Calculated properties

BiInTe<sub>2</sub> in R3m, substitutional Tl on the In site, substitution level 1/7 by rMS-RPBEl (remark: doubtful: it includes the strain energy of another functional's geometry) -> substitutional energy -0.33 eV
cadmium silicon phosphide in I-42d, substitutional Ge on the Si site, substitution level 1/8 by r²SCAN-L -> substitutional energy 0.46 eV
PdPt<sub>7</sub> in Fm-3m, substitutional Au on the Pt site (next to 12 Pt), substitution level 1/28 by MS-B86bl (remark: doubtful: it includes the strain energy of another functional's geometry) -> substitutional energy 0.45 eV
InCo<sub>2</sub>FeN in P2/m, substitutional Al on the Co site, substitution level 1/12 by DFT (r2SCAN) -> substitutional energy 0.53 eV
InZrY<sub>2</sub>C in P4/mmm, substitutional Zn on the In site, substitution level 1/6 by DFT (r2SCAN) -> substitutional energy 1.29 eV
ZnPt<sub>4</sub>Ca<sub>2</sub>Si<sub>3</sub> in P-4m2, substitutional Ag on the Pt site (site 2 of 3), substitution level 1/16 by SOGGA (remark: doubtful: it includes the strain energy of another functional's geometry) -> substitutional energy 1.51 eV
titanium dioxide-II in Pbcn, substitutional Y on the Ti site, substitution level 1/8 by DFT (PBEsol) -> substitutional energy 1.65 eV
MgRuAs in P4/nmm, Mn substituting for Ru, 1 in 8 by DFT (PBEsol) -> substitutional energy 0.35 eV
Sn<sub>3</sub>Ge<sub>3</sub>Se<sub>4</sub>Te<sub>2</sub> in Cm, substitutional I on the Te site (next to 4 Ge and 2 Sn), substitution level 1/6 by DFT (PBEsol) (remark: doubtful) -> substitutional energy 0.25 eV
Al<sub>3</sub>Cu<sub>2</sub>RhHf<sub>3</sub> in P31m, substitutional Ru on the Rh site, substitution level 1/6 by DFT (PBEsol) -> substitutional energy 1.01 eV
brownmillerite dicalcium aluminate, substitutional Ge on the Al site (4-fold site), substitution level 1/8 by N12 (remark: doubtful: it includes the strain energy of another functional's geometry) -> substitutional energy 4.97 eV
NbRu2Al in Fm-3m, Au substituting for Al, 1 in 8 by MACE-MPA-0 (machine-learned potential) -> substitutional energy 2.71 eV
Nb3Mo3CN5 in P3m1, P substituting for C, 1 in 4 by DFT (PBEsol) -> substitutional energy 2.18 eV
Ge<sub>2</sub>N<sub>2</sub>O in Cm, substitutional Cd on the Ge site, substitution level 1/12 by r²SCAN+D3(BJ)-ATM (remark: doubtful: it includes the strain energy of another functional's geometry) -> substitutional energy 5.64 eV
TaHfK<sub>2</sub>O<sub>6</sub> in Fm-3m, substitutional Y on the K site, substitution level 1/8 by PET-OMat-S (machine-learned potential) -> substitutional energy -7.10 eV
GaAgMg<sub>2</sub>Ba in I4mm, substitutional Rb on the Ba site, substitution level 1/5 by hybrid DFT (HSE06) -> substitutional energy 1.51 eV
PbB<sub>2</sub>ZrO<sub>6</sub> in R-3, substitutional Bi on the Pb site, substitution level 1/7 by DFT (r2SCAN) -> substitutional energy 2.91 eV
SnB2O3F2 in P31m, Li substituting for Sn, 1 in 8 by hybrid DFT (HSE06) (remark: doubtful: it includes the strain energy of another functional's geometry) -> substitutional energy 0.32 eV
A15 Nb<sub>3</sub>Si in Pm-3n, substitutional Mg on the Nb site, substitution level 1/24 by DFT (r2SCAN) -> substitutional energy 0.91 eV
K2BaBiH in P2/m, Rb substituting for Ba, 1 in 6 by DFT (PBEsol) (remark: doubtful) -> substitutional energy 1.01 eV
ReMo<sub>3</sub>S<sub>4</sub>Se<sub>4</sub> in Imm2, substitutional W on the Mo site (next to 4 S and 2 Se), substitution level 1/6 by MS0 (remark: doubtful: it includes the strain energy of another functional's geometry) -> substitutional energy 0.32 eV
PtTi<sub>3</sub>Si<sub>4</sub> in Pm, substitutional Mo on the Ti site (site 3 of 3), substitution level 1/12 by hybrid DFT (HSE06) (remark: doubtful: it includes the strain energy of another functional's geometry) -> substitutional energy 0.99 eV
HgCdS<sub>2</sub> in I-42d, substitutional In on the Cd site, substitution level 1/8 by r²SCAN+SOC (remark: doubtful: it includes the strain energy of another functional's geometry) -> substitutional energy 0.47 eV
Ag<sub>3</sub>SbSe<sub>3</sub> in R-3, substitutional As on the Sb site, substitution level 1/4 by r²SCAN+rVV10+SOC (remark: doubtful: it includes the strain energy of another functional's geometry) -> substitutional energy 0.76 eV